Calculated properties

Within PBEsol, the point defect V(As)× (next to 4 Ga) in Ga3AlAs4 (gallium aluminum arsenide) (Pmm2) (32-atom cell, from the pure elements) is found to have a formation enthalpy of 3.4 eV.
The point defect S(Se)× in Hg3Zn2CdS3Se3 (P31m) (36-atom cell, from the pure elements) was studied in PBE+D3(BJ) (remark: doubtful: it includes the strain energy of another functional's geometry), where its formation enthalpy equals -0.2 eV.
Within optB88-vdW, the point defect Y(Ta)× in M'-type yttrium tantalate (24-atom cell, from the pure elements) (remark: doubtful: it includes the strain energy of another functional's geometry) is found to have a formation enthalpy of 4.0 eV.
Within PBEsol, the point defect V(Ti)× in TiNbH4 (titanium niobium hydride) (R-3m) (24-atom cell, from the pure elements) is found to have a formation enthalpy of 2.5 eV.
The point defect Ni(Si)× (site 1 of 5) in Co4NiSi10 (cobalt nickel silicide) (C2/m) (45-atom cell, from the pure elements) was studied in MACE-MPA-0 (machine-learned potential), where its formation enthalpy equals 0.7 eV.
Within PBEsol, a neutral Al vacancy in ScAlO3 (R32) (40-atom cell, from the pure elements) is found to have a formation enthalpy of 11.9 eV.
Within PBEsol, the point defect V(Fe)× in C16 Zr2Fe (24-atom cell, Fe-rich) is found to have a formation enthalpy of 1.7 eV.
The point defect Ge(Si)× (site 4 of 5) in Ti4GeSi7 (C2) (24-atom cell, from the pure elements) was studied in PBEsol, where its formation enthalpy equals 0.3 eV.
Within MACE-MPA-0 (machine-learned potential), the point defect V(Si)× in Hf3Si3N8 (R3) (28-atom cell, from the pure elements) is found to have a formation enthalpy of 5.9 eV.
A neutral Si vacancy (site 2 of 4) in SnSi4C5 (P3m1) (30-atom cell, from the pure elements) was studied in PBEsol, where its formation enthalpy equals 7.5 eV.
Within PBEsol, the point defect C(N)× (site 1 of 6) in Hf6ZrTiC2N6 (Pm) (32-atom cell, from the pure elements) (remark: doubtful: it includes the strain energy of another functional's geometry) is found to have a formation enthalpy of 2.0 eV.
The point defect Ga(Sb)× in GaAlAsSb (R3m) (28-atom cell, from the pure elements) was studied in PET-OMat-S (machine-learned potential), where its formation enthalpy equals 1.6 eV.
The point defect V(Cd)× in MgCdZnTe3 (magnesium cadmium zinc telluride) (P3m1) (24-atom cell, from the pure elements) was studied in BLYP (remark: doubtful: it includes the strain energy of another functional's geometry), where its formation enthalpy equals 2.2 eV.
The point defect V(O)× (site 4 of 7) in Mg3Zn4O7 (magnesium zinc oxide) (R3m) (42-atom cell, from the pure elements) was studied in SevenNet-0+D3(BJ) (machine-learned potential), where its formation enthalpy equals 6.1 eV.
Within optB88-vdW, the point defect S(Te)× in Hf2SSe2Te (P3m1) (24-atom cell, from the pure elements) (remark: doubtful: it includes the strain energy of another functional's geometry) is found to have a formation enthalpy of -1.4 eV.
The point defect V(Ni)× in hexagonal nickel nitride (24-atom cell, Ni-rich) was studied in MACE-MPA-0 (machine-learned potential), where its formation enthalpy equals 0.7 eV.
Within r²SCAN, the point defect S(i)× in B1 lead sulfide (32-atom cell, Pb-rich) (remark: doubtful: it includes the strain energy of another functional's geometry) is found to have a formation enthalpy of 3.0 eV.
A neutral C vacancy in Si3CGe2 (I-4m2) (30-atom cell, from the pure elements) was studied in PBEsol, where its formation enthalpy equals -0.6 eV.
Within LDA, the point defect V(Hf)× (next to 3 Se and 3 Te) in Hf2SeTe3 (P3m1) (24-atom cell, from the pure elements) (remark: doubtful: it includes the strain energy of another functional's geometry) is found to have a formation enthalpy of 3.8 eV.
Within SevenNet-l3i5 (machine-learned potential), the point defect Zr(Ti)× in ZrTiS4 (zirconium titanium sulfide) (P-3m1) (24-atom cell, from the pure elements) (remark: doubtful: it includes the strain energy of another functional's geometry) is found to have a formation enthalpy of -0.5 eV.
The point defect V(S)× (next to 3 Ti) in TiSnS2Te2 (P3m1) (24-atom cell, from the pure elements) was studied in LDA, where its formation enthalpy equals 3.6 eV.
Within r²SCAN, the point defect V(Ti)× in HfTi2N3 (hafnium titanium nitride) (I4/mmm) (30-atom cell, from the pure elements) (remark: doubtful: it includes the strain energy of another functional's geometry) is found to have a formation enthalpy of 2.2 eV.
The point defect V(Co)× in Co3NiSi8 (cobalt nickel silicide) (Pm-3m) (24-atom cell, from the pure elements) was studied in r²SCAN, where its formation enthalpy equals 2.8 eV.
Within r²SCAN, the point defect Ga(As)× in GaAs (gallium arsenide) (R-3m) (28-atom cell, As-rich) is found to have a formation enthalpy of 2.1 eV.
Within PBE, the point defect V(Mo)× in WMoB4 (tungsten molybdenum boride) (P-3m1) (48-atom cell, from the pure elements) (remark: doubtful: it includes the strain energy of another functional's geometry) is found to have a formation enthalpy of 2.8 eV.
Within PET-OMat-S (machine-learned potential), the point defect Li(i)× in ScInN2 (scandium indium nitride) (R-3m) (under +1.6% of biaxial strain in the (0001) plane ({111} on the underlying cubic axes), 28-atom cell, from the pure elements) is found to have a formation enthalpy of 2.4 eV.
The point defect V(Mo)× (site 3 of 3) in TiMoN2 (titanium molybdenum nitride) (C2/m) (32-atom cell, from the pure elements) was studied in PET-OMat-S (machine-learned potential), where its formation enthalpy equals 1.2 eV.
The point defect V(O)× in a sheet of ZnH2O2 (35-atom cell, from the pure elements) was studied in SevenNet-l3i5+D3(BJ) (machine-learned potential), where its formation enthalpy equals 3.6 eV.
Within PBEsol, a neutral W vacancy in TiWSi4 (F222) (36-atom cell, from the pure elements) is found to have a formation enthalpy of 2.6 eV.
The point defect V(As)× (site 3 of 3) in a sheet of Si2AsP (36-atom cell, from the pure elements) was studied in PET-OMat-S (machine-learned potential), where its formation enthalpy equals 2.4 eV.
The point defect Zn(Ge)× in zinc metagermanate ilmenite (40-atom cell, from the pure elements) was studied in PET-OMat-S (machine-learned potential), where its formation enthalpy equals 4.0 eV.
The point defect V(Fe)× in Co-Fe compound CoFe (P2_1/m) (32-atom cell, Fe-rich) was studied in PBEsol, where its formation enthalpy equals 1.8 eV.